Q: What does r2SCAN+Gutzwiller give for Ruddlesden-Popper Sr2MoO4?
A: The DFT+Gutzwiller mass renormalization is 1.08 and the RMS local magnetic moment along one axis on the most magnetic site (Gutzwiller approximation) is 1.62 μB.

Q: What does r²SCAN give for Y2TaO5 (space group C2/m)?
A: The average volume per atom is 13.6 Å3/atom.

Q: What does r²SCAN give for Pt2FeGa (space group I4/mmm)?
A: The enthalpy of formation is -0.47 eV/atom.

Q: What does r²SCAN give for Ba3Sc2P4 (space group Pnna)?
A: The enthalpy of formation is -1.36 eV/atom.

Task: estimate the r2SCAN+rVV10 result for GeSiS (space group Cmcm).
Answer: net magnetic moment μ 0.00 μB per atom

Q: What does r²SCAN give for HoCu2O4 (space group C2/c) (remark: 4f moments left out)?
A: The net magnetic moment μ is 0.00 μB per atom.

Q: What does r²SCAN give for Lu3MgN (space group Pm-3m)?
A: The density is 8.87 g/cm3, the decomposition energy (negative if stable) is 33 meV/atom, the atomization energy per atom is 4.71 eV/atom and the Fermi-level density of states is 0.70 per eV per atom.

Task: estimate the r²SCAN result for Pt2Au2IrO5 (space group Pmn21) (remark: the magnetic order is undecided).
Answer: largest atom-resolved magnetic moment 0.13 μB, magnetization 0.02 T, absolute value of the spin polarization at E_F 0.00 % and E(lowest non-FM order) − E(FM) 2 meV per magnetic atom